compound  system  functional  length of the breaking C-H bond in the transition state [Å]  magnitude of the imaginary vibrational wavenumber at the saddle point, slab kept rigid [cm⁻¹]  Bader charge on the adsorbate in the transition state (net) [e]  change in forward activation energy on including zero-point energy [eV]
reaction Rh(EtCp)(cod)* → Rh(cyclo[CH2CH2CHCHCH2CHCHCH])(EtCp)* + H* on Rh(111) precovered with 10.2 H per nm²  1.57 nm² cell, cod: 1,5-cyclooctadiene  rev-vdW-DF2  1.56  876  0.21  -0.16